* AgAs3O8 (C2/m): r2SCAN meta-GGA average volume per atom 13.2 A^3/atom
* Ca2Pt6ZnB (R-3m): r2SCAN meta-GGA 450 nm reflectance 54 %, 550 nm reflectance 52 %, 633 nm reflectance 56 %, 650 nm reflectance 56 %